Computed values

polar o-Hf<sub>0.5</sub>Zr<sub>0.5</sub>O<sub>2</sub> with 6.25% of the cations replaced by Gd and 1.56% of the O sites left vacant as compensation ((001) thin film under +1% biaxial strain, one quasirandom Hf<sub>15</sub>Zr<sub>15</sub>Gd<sub>2</sub>O<sub>63</sub> supercell) was studied in r²SCAN+rVV10 (remark: not checked against measurements), where its mean static permittivity (at fixed strain) equals 24.1, its static permittivity normal to the film (at fixed strain) equals 25.6, its mean optical permittivity equals 4.83, its static permittivity along the long axis a (at fixed strain) equals 20.7, its static permittivity along b (at fixed strain) equals 25.9 and its static permittivity along the polar axis c (at fixed strain) equals 25.6.